First-principles data

Formula, Space group, Case, Method, Remark, ¹³⁹La Fermi contact hyperfine coupling [MHz], Anisotropic ¹³⁹La hyperfine coupling constant b (A∥ = a + 2b) [MHz]
hexagonal lanthanum oxide, "P-3m1, no. 164", "Al_{La}–F_{O} center, charge 0, spin 1/2, on the O site with 6 La at a mean 2.73 Å, about C1 symmetry, nucleus: La with 7 O at 2.41 to 2.97 Å, 3.76 Å from the atom with the most spin", HSE06, the cell is far too small for this state; the isotropic part lacks core polarization, 22.1, 9.04